Computed values

Compound	Case	Functional	Remark	Result
non-crystalline SiO2 with 4.1 surface OH groups per square nanometer	reaction O-H* + LaCp3 → O-La(C5H5)2* + CpH (LaCp3 = tris(cyclopentadienyl)lanthanum), 1.45 nm² supercell	r2SCAN+rVV10	one patch of a glass that a learned potential made; the slab has a lower form	H-C distance at the transition state (a bond that the reaction forms) 1.37 Å; La-O distance at the transition state (a bond that the reaction forms) 2.61 Å; O-H distance at the transition state (a bond that the reaction breaks) 1.26 Å; La-C distance at the transition state (a bond that the reaction breaks, shortest of 5) 2.94 Å; La-C distance at the transition state (a bond that the reaction breaks, longest of 5) 3.23 Å; lower bound on the transition state's imaginary frequency 980 cm-1
NH2-functionalized Si(100)-(2×1) with one NH2/H pair on each dimer, identically oriented throughout the row	reaction N-H* + MgCp2 → N-Mg(C5H5)* + CpH (first ligand exchange), 1.18 nm² supercell	r2SCAN+rVV10	-	H-C distance at the transition state (a bond that the reaction forms) 1.31 Å; Mg-N distance at the transition state (a bond that the reaction forms) 2.08 Å; N-H distance at the transition state (a bond that the reaction breaks) 1.46 Å; Mg-C distance at the transition state (a bond that the reaction breaks, shortest of 5) 2.56 Å; Mg-C distance at the transition state (a bond that the reaction breaks, longest of 5) 3.81 Å; lower bound on the transition state's imaginary frequency 918 cm-1
OH- and NH-terminated β-Si3N4(0001) (6.0 OH/nm², 6.0 NH/nm²)	reaction O-H* + Ru(PhEt)(Et-chd) → O-Ru(Et-chd)(PhEt·H)* (Ru(PhEt)(Et-chd) = (1-ethyl-1,4-cyclohexadiene)(ethylbenzene)ruthenium), 1.50 nm² supercell	r2SCAN+rVV10	the slab has a lower form	H-C distance at the transition state (a bond that the reaction forms) 1.21 Å; Ru-O distance at the transition state (a bond that the reaction forms) 3.46 Å; O-H distance at the transition state (a bond that the reaction breaks) 1.77 Å; lower bound on the transition state's imaginary frequency 139 cm-1
amorphous Al2O3 with 7.2 OH per nm²	reaction C5H15N2Si* + H* → CH4 + C4H12N2Si* at a full inhibitor layer of tris(dimethylamino)(methyl)silane (bound by SiMe(NMe2)3 + H* → SiC5H15N2* + C2H7N; 1.8 per nm²), 1.11 nm² cell	r2SCAN+rVV10	one patch of a glass that a learned potential made; the slab has a lower form	H-C distance at the transition state (a bond that the reaction forms) 1.25 Å; Si-C distance at the transition state (a bond that the reaction breaks) 2.12 Å; O-H distance at the transition state (a bond that the reaction breaks) 1.46 Å; lower bound on the transition state's imaginary frequency 596 cm-1
AlN(0001) with every outermost Al atom capped, 75% by NH2 and 25% by NH3	reaction N-H* + Hf(MeCp)2Me2 → N-Hf(MeCp)Me2* + MeCpH (Hf(MeCp)2Me2 = dimethylbis(methylcyclopentadienyl)hafnium), 1.00 nm² supercell	r2SCAN+rVV10	crowded by its periodic images; the polar slab has an unscreened field	H-C distance at the transition state (a bond that the reaction forms) 1.46 Å; Hf-N distance at the transition state (a bond that the reaction forms) 2.20 Å; N-H distance at the transition state (a bond that the reaction breaks) 1.32 Å; lower bound on the transition state's imaginary frequency 1219 cm-1
Cu2O(100) with 5.6 bridging OH/nm² (model of native copper oxide)	reaction O-H* + AlMe2(OiPr) → O-AlMe(OiPr)* + CH4 (AlMe2(OiPr) = isopropoxodimethylaluminium), 1.43 nm² supercell	r2SCAN+rVV10	-	H-C distance at the transition state (a bond that the reaction forms) 1.49 Å; Al-O distance at the transition state (a bond that the reaction forms) 1.83 Å; O-H distance at the transition state (a bond that the reaction breaks) 1.19 Å; Al-C distance at the transition state (a bond that the reaction breaks) 2.12 Å; lower bound on the transition state's imaginary frequency 1174 cm-1